Calculated properties

According to ωB97M-V/C-PCM//B3LYP-D4, the aqueous oxidation of the In-As bond of In(OH)2(H2O)-AsH2 (a cluster model of InAs) by H2O2 (6 further explicit waters, etchant at 1 mol/L, an alternative to the lowest path found, multistep oxidation) (remark: this method missed its lab check; probably too high, as this functional overestimates saddles with a long O-O bond; the metal has fewer neighbors than in many solids, so may react far more easily than its film; the metal may hold too few waters; ωB97M-V's barriers on metals are below measured ones) has a Gibbs free energy of activation ΔG‡ at 25 °C for the greatest climb from the reactants or any previously reached minimum of 134.5 kJ mol⁻¹.
According to RPBE//rev-vdW-DF2, the reaction 2 Ni(PF3)4(g) + 9/4 [AlH(CH3)2]2(g) → Ni2Al3(s) + 3/2 Al(CH3)3(g) + 8 PF3(g) + 9/2 CH4(g) (remark: this method missed its lab check, putting depositions too far uphill) has an electronic energy change of the reaction, ΔE of -2.03 eV, a reaction free energy ΔG(T = 200 °C, pi = 1 bar for each gas) of -8.87 eV, a reaction free energy ΔG(T = 300 °C, pi = 1 bar for each gas) of -10.23 eV and a reaction free energy ΔG(T = 400 °C, pi = 1 bar for each gas) of -11.56 eV.
According to PBEsol on HSE06 geometries, Zr on Hf's site next to a vacancy of O in monoclinic HfO2 (P21/c) (charge +1, spin 1/2, on the O site with 3 Hf at a mean 2.08 Å, about C1 symmetry, nucleus: Hf with 6 O at 2.03 to 2.16 Å, 4.1 Å from the atom with the most spin) (remark: the isotropic part lacks core polarization) has an A_iso(¹⁷⁷Hf) of 102 MHz and an axial part (A∥ − A_iso)/2 of the ¹⁷⁷Hf hyperfine tensor of 8.51 MHz.
According to DFT-r2SCAN, the O_N-O_i associate in β-Si3N4 (N site surrounded by 3 Si atoms averaging 1.74 Å away, m_tot(q = -2) = 1 μB, m_tot(q = -3) = 0 μB) (remark: one charge is never the lowest (negative U); such energies were too low in their lab check) has a vertical excitation energy from the defect level to the CBM, initial charge state -3 of 2.65 eV and a vertical emission energy for radiative capture of a hole by the defect in charge state -3 of 2.34 eV.